When CH3CNHCH(ads) → CH3CNHC(ads) + H(ads) on the Ru(10-15) surface is calculated with rev-vdW-DF2, the C-H bond length in the transition state (breaking bond) is 1.50 Å, the magnitude of the imaginary frequency at the transition state in the rigid-slab approximation is 682 cm-1, the net charge on the adsorbate at the saddle point (Bader partitioning) is -0.68 e and the zero-point energy contribution to the forward activation barrier is -0.14 eV.

We ran rev-vdW-DF2 on CH3C(ads) → CH2C(ads) + H(ads) on the Mo(110) surface and found that its C-H bond length in the transition state (breaking bond) is 1.61 Å, its magnitude of the imaginary frequency at the transition state in the rigid-slab approximation is 949 cm-1, its net charge on the adsorbate at the saddle point (Bader partitioning) is -1.07 e and its zero-point energy contribution to the forward activation barrier is -0.14 eV.

We ran rev-vdW-DF2 on the reaction CH2CCCHCHC* + O* → CHCCCHCHC* + OH* on the Ir(211) surface and found that its C-H bond length in the transition state (breaking bond) is 1.33 Å, its H-O bond length in the transition state (forming bond) is 1.26 Å, its magnitude of the imaginary frequency at the transition state in the rigid-slab approximation is 1384 cm-1, its net charge on the adsorbate at the saddle point (Bader partitioning) is -1.08 e and its zero-point energy contribution to the forward activation barrier is -0.13 eV.

When CH3NH2(a) → CH2NH2(a) + H(a) on the Al-terminated (110) face of Al3Ti is calculated with rev-vdW-DF2, the C-H bond length in the transition state (breaking bond) is 1.52 Å, the magnitude of the imaginary frequency at the transition state in the rigid-slab approximation is 1349 cm-1, the net charge on the adsorbate at the saddle point (Bader partitioning) is -0.80 e and the zero-point energy contribution to the forward activation barrier is -0.19 eV.

We ran rev-vdW-DF2 on the reaction CH3NCH2* + O* → CH3NCH* + OH* on the Cu(111) surface and found that its C-H bond length in the transition state (breaking bond) is 1.38 Å, its H-O bond length in the transition state (forming bond) is 1.25 Å, its magnitude of the imaginary frequency at the transition state in the rigid-slab approximation is 1328 cm-1, its net charge on the adsorbate at the saddle point (Bader partitioning) is -1.00 e and its zero-point energy contribution to the forward activation barrier is -0.17 eV.

When cyclo[CH(O)CH2CH2CHCHCH2CH2CH]* + * → cyclo[CCH2CH2CH(O)CHCH2CH2CH]* + H* over Rh(111) is calculated with rev-vdW-DF2, the C-H bond length in the transition state (breaking bond) is 1.47 Å, the magnitude of the imaginary frequency at the transition state in the rigid-slab approximation is 660 cm-1, the net charge on the adsorbate at the saddle point (Bader partitioning) is -0.64 e and the zero-point energy contribution to the forward activation barrier is -0.20 eV.

We ran rev-vdW-DF2 on the reaction CH3N(C)CH2CNCH2* → CH3N(C)CH2CNCH* + H* on Co(0001) and found that its C-H bond length in the transition state (breaking bond) is 1.62 Å, its magnitude of the imaginary frequency at the transition state in the rigid-slab approximation is 787 cm-1, its net charge on the adsorbate at the saddle point (Bader partitioning) is -1.11 e and its zero-point energy contribution to the forward activation barrier is -0.18 eV.

We ran rev-vdW-DF2 on the reaction cyclo[CH2CH2CHCHCH]* → CpH* + H* on Si/Ti-terminated C54-TiSi2(131) (axes a < b < c) and found that its C-H bond length in the transition state (breaking bond) is 1.73 Å, its magnitude of the imaginary frequency at the transition state in the rigid-slab approximation is 544 cm-1, its net charge on the adsorbate at the saddle point (Bader partitioning) is -1.09 e and its zero-point energy contribution to the forward activation barrier is -0.15 eV.

When CH3NCH2(a) → CH3NCH(a) + H(a) on the Si-terminated (110) face of Mo3Si is calculated with rev-vdW-DF2, the C-H bond length in the transition state (breaking bond) is 1.58 Å, the magnitude of the imaginary frequency at the transition state in the rigid-slab approximation is 622 cm-1, the net charge on the adsorbate at the saddle point (Bader partitioning) is -1.01 e and the zero-point energy contribution to the forward activation barrier is -0.17 eV.

When the reaction CH3OH* → CH2OH* + H* on Si-terminated NiSi2(111) is calculated with rev-vdW-DF2, the C-H bond length in the transition state (breaking bond) is 1.54 Å, the magnitude of the imaginary frequency at the transition state in the rigid-slab approximation is 1197 cm-1, the net charge on the adsorbate at the saddle point (Bader partitioning) is -0.30 e and the zero-point energy contribution to the forward activation barrier is -0.17 eV.

We ran rev-vdW-DF2 on CH3C(CH)CH3(ads) → CH3C(C)CH3(ads) + H(ads) on the W(110) surface and found that its C-H bond length in the transition state (breaking bond) is 1.68 Å, its magnitude of the imaginary frequency at the transition state in the rigid-slab approximation is 842 cm-1, its net charge on the adsorbate at the saddle point (Bader partitioning) is -1.06 e and its zero-point energy contribution to the forward activation barrier is -0.11 eV.